## TiMoS4 in P-6m2, -0.75% uniaxial strain along [1-100]
PBE+D3(BJ) results
E(ε) − E(0): 0.555 meV/atom
uniaxial stress (tension positive): -1.203 GPa

## HfV in P-6m2
MACE-MPA-0 (machine-learned potential) results
lowest ω$_{opt}$(Γ) (< 0 if imaginary): -31.13 cm^-1

## niobium monoarsenide in P-6m2
GGA-PBEsol results
mass per unit volume: 8.111 g/cm^3
nearest-neighbor distance averaged over all atoms: 2.611 Å
lattice parameter along the a axis: 3.384 Å
unit-cell parameter c: 3.464 Å
⟨d⟩ from the As site to its 6 NNs: 2.611 Å
expt.: NbAs (tetragonal, I41md): density = 7.93 g/cm³

## Mg$_{2}$SbTe$_{2}$ in P6$_{3}$/mmc
PBE+D3(BJ) results
average volume per atom: 27.2 Å^3/atom